{"formula": "tetragonal intermetallic LaAgIn5", "sg": "P4/mmm, tetragonal", "case": "neutral In interstitial, 28 atoms per supercell, pure elements as reference", "xc": "r2SCAN+SOC", "remark": "doubtful: it includes the strain energy of another functional's geometry", "energy of formation [eV]": 0.75}
{"formula": "rhombohedral platinum telluride (Pt3Te8)", "sg": "R-3, rhombohedral", "case": "neutral interstitial H atom, 33-atom simulation cell, Te-rich chemical potentials", "xc": "SCAN+rVV10", "remark": "doubtful: it includes the strain energy of another functional's geometry", "energy of formation [eV]": 0.46}
{"formula": "ScZnGaAl", "sg": "Pmmm", "case": "neutral Al-on-Sc antisite, 32-atom cell, from the pure elements", "xc": "DFT-PBEsol", "energy of formation [eV]": 2.72}
{"formula": "tetragonal intermetallic MoFeRh14", "sg": "P4/mmm, tetragonal", "case": "neutral Rh-site vacancy (site 1 of 5), 32 atoms per supercell, pure elements as reference", "xc": "DFT-PBEsol", "energy of formation [eV]": 2.11}
{"formula": "tetragonal calcium silver tin sulfide (CaAg2SnS4)", "sg": "I-42m, tetragonal", "case": "neutral Ca interstitial, 32 atoms per supercell, pure elements as reference", "xc": "SG4", "remark": "doubtful: it includes the strain energy of another functional's geometry", "energy of formation [eV]": -2.20}
{"formula": "La5Sb3Br", "sg": "P63/mcm", "case": "neutral H interstitial, 36-atom cell, from the pure elements", "xc": "DFT-r2SCAN", "energy of formation [eV]": -0.19}
{"formula": "rhombohedral In3Al4AsSb6", "sg": "R3m, rhombohedral", "case": "neutral Sb interstitial, 42 atoms per supercell, pure elements as reference", "xc": "DFT-PBEsol", "energy of formation [eV]": 2.21}
{"formula": "orthorhombic niobium molybdenum silicide (NbMoSi)", "sg": "Pnma, orthorhombic", "case": "neutral Nb-site vacancy, 24 atoms per supercell, pure elements as reference", "xc": "mBEEF", "remark": "doubtful: it includes the strain energy of another functional's geometry", "energy of formation [eV]": 3.00}